First-principles data

Li_Mg in antiperovskite MgCo₃C (substituted fraction x = 1/8) was studied in HSE06 hybrid DFT (remark: doubtful: the cell isn't fully relaxed), where its average DOS within approximately ±0.4 eV of the Fermi level equals 0.413 states/eV per atom, its spin polarization around the Fermi energy equals -67.46 %, its cell spin magnetic moment equals 43.94 μ_B and its highest spin magnetic moment among all atomic sites equals 1.933 μ_B.

Hf_Ca in ordered CaPd₂Ge₁.₅Si₀.₅ (C222, No. 21) (substituted fraction x = 1/6) was studied in BEEF-vdW (remark: doubtful: it includes the strain energy of another functional's geometry), where its ΔE_sub equals 1.5 eV.

Within GGA-PBEsol, Al5PNAsSb2 (Cm) (remark: doubtful: the cell and its end members may not have kept one structure) is found to have a mixing energy relative to Al₅P₂AsSb₂ and Al₅N₂AsSb₂ in the Imm2 structure of 66.48 meV/atom.

Within PET-OMat-S (machine-learned potential), SrCuZn₃(100) surface (Cmcm, No. 63) (6.0 Å thin film) is found to have a surface energy σ of 0.6 J/m2.

Within r2SCAN meta-GGA, Pd₃Tl₂S₂ (R3̄m, No. 166) is found to have a density of 9.291 g cm⁻³, an average nearest-neighbor distance of 2.506 Å, a unit-cell edge length a of 5.883 Å, a cell parameter along the c axis of 14.17 Å and a mean nearest-neighbour (NN) distance of sulfur for a coordination number of 3 of 2.338 Å.

Within GGA-PBEsol, Ni substituting for Cu in TmFe4Cu3O12 (Im-3) (1 in 6) is found to have a unit-cell edge length a of 7.070 Å, a mean distance between the dopant and its 4 nearest neighbours of 1.843 Å and a volume change per atom of -0.325 %.

Within r2SCAN+D3(BJ), neutral Se_S (site 5 of 6) in HfSn₃S₆Se₂ (P3m1, No. 156) (36-atom supercell, referenced to the pure elements) is found to have a ΔE_f of 0.5 eV.

Within HSE06 hybrid DFT, Sr₂MnO₃Cl(100) surface (P4/nmm, No. 129) (5.8 Å thin film) is found to have a VBM depth below vacuum of 4.4 eV.

Rb₃CoH₆(110) surface (Fm3̄m, No. 225) (6.0 Å thin film) was studied in HSE06 hybrid DFT, where its electron affinity equals 1.1 eV.

Within EV93, Fe₅Pt₂PdNi₂ (P4/mmm, No. 123) is found to have a net magnetization of 1.7 Bohr magnetons per atom.

Within GGA-PBEsol, the (110) surface of CaY2Au3 (P4/mmm) (10.1 Å film) is found to have a surface energy σ of 1.0 J/m2.

Within MVS, TiIrCo₂ (P4/mmm, No. 123) is found to have an average DOS within approximately ±0.4 eV of the Fermi level of 1.175 states/eV per atom.

Within SOGGA11, Be2Mg5ZnS8 (C2) is found to have a mixing energy relative to BeZn₃S₄ and BeMg₃S₄ in the I4̄2m structure of 1.036 meV/atom.

Heusler TiNi₂Al was studied in vdW-DF2, where its computed VBM–CBM gap equals 0.0 eV. When it is measured, the band gap is 0 eV (Heusler, a metal, no gap).

S_O in Ca₄IrO₆ (R3̄c, No. 167) (substituted fraction x = 1/24) was studied in PBE0 (remark: doubtful), where its computed widest DOS gap near the Fermi level E_F equals 2.022 eV.

Within GGA-PBEsol, Zn_Cu in MgCu₂F₈ (I422, No. 97) (substituted fraction x = 1/8) is found to have a cell spin magnetic moment of 1 μ_B and a highest spin magnetic moment among all atomic sites of 0.230 μ_B.